Calculated properties

r2SCAN+rVV10 run on K2BeSnS4 (I-4) finished: ab-plane effective electron mass = 0.64 m0, electron effective mass along the c axis = 0.61 m0
r2SCAN+rVV10 run on C11H9F3N2O3 (P-1) finished: effective electron mass at 10° to the a* axis = 5.6 m0, conduction-band effective mass at 5° to the b direction = 7.7 m0
r2SCAN+rVV10 run on C9H9N3O6 (P-1) finished: effective electron mass in the a direction = 1.4 m0
r2SCAN+rVV10 run on AuScTe2 (P-421m) finished: ab-plane effective electron mass = 0.38 m0, electron effective mass along the c axis = 1.2 m0
r2SCAN run on BaVTeO6 (P-31c) finished: ab-plane effective electron mass = 19 m0
r2SCAN run on KNa2AlO3 (Pnma) finished: m_e*[010] = 0.42 m0, electron effective mass along the c axis = 0.43 m0, effective electron mass in the a direction = 0.47 m0
r2SCAN+rVV10 run on C20H34N6NiO4 (P-1) finished: electron effective mass along an axis tilted 23 degrees from [101] = 11 m0, electron effective mass along an axis tilted 7 degrees from [10−1] = 23 m0
r2SCAN run on CsSbO3 (R-3) finished: ab-plane effective electron mass = 0.39 m0, electron effective mass along the c axis = 0.68 m0
r2SCAN+rVV10 run on MnSeS (R3m) finished: ab-plane effective electron mass = 0.74 m0, electron effective mass along the c axis = 6.2 m0
r2SCAN+U run on LiNiScF6 (P42nm) finished: ab-plane effective electron mass = 5.6 m0, electron effective mass along the c axis = 11 m0
r2SCAN run on Na2Sc2PaS6 (C2/m) finished: electron effective mass along an axis tilted 12 degrees from [10−1] = 1.1 m0, m_e*[010] = 1.5 m0, electron effective mass along an axis tilted 9 degrees from [101] = 1.6 m0
r2SCAN+rVV10 run on Ga(NO2)(NO3)4 (C2) finished: m_e*[010] = 13 m0
r2SCAN+U run on Ba4Mn3O10 (Cmce) finished: effective electron mass in the a direction = 10 m0, electron effective mass along the c axis = 16 m0
r2SCAN+U+rVV10 run on RbCoSbCl6 (P312) finished: ab-plane effective electron mass = 19 m0
r2SCAN+U run on Bi2CoTiO6 (P21/c) finished: electron effective mass m_e* at 4° from c = 0.80 m0, m_e*[010] = 1.1 m0, effective electron mass at 4° to the a* axis = 2.2 m0
r2SCAN run on Rb2KPaO4 (P2/m) finished: m_e*[010] = 2.2 m0, electron effective mass along an axis tilted 9 degrees from [101] = 6.0 m0, electron effective mass along an axis tilted 12 degrees from [10−1] = 10 m0
r2SCAN run on Sr2CoH5 (I4mm) finished: ab-plane effective electron mass = 1.5 m0, electron effective mass along the c axis = 1.9 m0
r2SCAN run on Ba2OsN4 (P21/m) finished: m_e*[010] = 0.89 m0, electron effective mass m_e* at 3° from c = 1.3 m0, effective electron mass at 3° to the a* axis = 3.9 m0
r2SCAN+U run on MnSc2TeO8 (Cmmm) finished: electron effective mass along the c axis = 0.58 m0, m_e*[010] = 4.9 m0, effective electron mass in the a direction = 7.9 m0
r2SCAN run on Pb2OClF (Cmme) finished: effective electron mass in the a direction = 0.35 m0, electron effective mass along the c axis = 0.40 m0, m_e*[010] = 0.42 m0
r2SCAN+rVV10 run on FeIn2Se4 (I-4) finished: ab-plane effective electron mass = 3.0 m0, electron effective mass along the c axis = 1.7 m0
r2SCAN+rVV10 run on C11H10N2O2 (P21) finished: m_e*[010] = 2.8 m0, electron effective mass m_e* at 11° from c = 9.1 m0
r2SCAN+rVV10 run on FrK4Cl5 (Immm) finished: effective electron mass in the a direction = 0.41 m0, m_e*[010] = 0.44 m0, electron effective mass along the c axis = 0.50 m0
r2SCAN+rVV10 run on NaHgReO4 (Cmcm) finished: electron effective mass along the c axis = 2.4 m0, effective electron mass in the a direction = 2.5 m0, m_e*[010] = 3.3 m0
r2SCAN run on Eu4CmO(BO3)3 (Cm) finished: electron effective mass m_e* at 5° from c = 0.61 m0, m_e*[010] = 1.1 m0, effective electron mass at 5° to the a* axis = 1.2 m0
r2SCAN+rVV10 run on KHg2PdBr8 (P-1) finished: [110]-direction electron mass = 0.62 m0, electron effective mass along an axis tilted 3 degrees from [1−10] = 5.2 m0, effective electron mass at 2° to the ab-plane normal = 11 m0
r2SCAN run on CaBeB14 (Imma) finished: m_e*[010] = 0.31 m0, electron effective mass along the c axis = 0.35 m0, effective electron mass in the a direction = 0.48 m0
r2SCAN run on Na3Sr3TcO8 (R-3m) finished: ab-plane effective electron mass = 2.5 m0, electron effective mass along the c axis = 13 m0
r2SCAN run on UNp4S10 (I4/m) finished: ab-plane effective electron mass = 8.2 m0, electron effective mass along the c axis = 6.8 m0
r2SCAN+rVV10 run on C5H14N2O7Se2V (P21) finished: m_e*[010] = 22 m0, effective electron mass at 8° to the ab-plane normal = 44 m0
r2SCAN run on CeAgGe (P63mc) finished: ab-plane effective electron mass = 0.83 m0, electron effective mass along the c axis = 0.90 m0
r2SCAN+U run on MnPtF6 (R-3) finished: ab-plane effective electron mass = 9.0 m0, electron effective mass along the c axis = 5.6 m0